Simulation summary

Formula & Symmetry & Functional & Result & lab value \\
\hline
tetragonal aluminium tantalate (AlTaO$_{4}$) & P$\bar{4}$m2, No. 115 & LDA & density 7.891 g/cc; average nearest-neighbor distance 1.902 Å; lattice constant a 3.366 Å; c lattice constant 5.050 Å; ⟨d$_{NN}$⟩ (Al site, 4-fold coordination) 1.900 Å & AlTaO4 (alumotantite, Pbcn): density = 7.47 g/cm³ \\
orthorhombic HfGeSi & F222, No. 22 & r²SCAN & density 9.214 g/cc; average nearest-neighbor distance 2.667 Å; lattice constant a 5.117 Å; unit-cell edge length b 8.754 Å; c lattice constant 8.987 Å; ⟨d$_{NN}$⟩ (Hf site, 10-fold coordination) 2.846 Å & - \\
Al & Fm-3m & GGA-PBEsol & density 2.773 g/cc; average nearest-neighbor distance 2.838 Å; lattice constant a 4.013 Å; ⟨d$_{NN}$⟩ (Al site, 12-fold coordination) 2.838 Å & density = 2.7 g/cm³ (cast), a = 4.05 Å (pure aluminum) \\
Sc2La & Fd-3m & GGA-PBE & density 4.142 g/cc; average nearest-neighbor distance 3.373 Å; lattice constant a 9.020 Å; ⟨d$_{NN}$⟩ (Sc site, 6-fold coordination) 3.189 Å & - \\